Calculated properties

1. Cd7Sn (space group P4/mmm, tetragonal), +1.5% shear strain between [001] and [100]: DFT (LDA) calculated energy gap 0.00 eV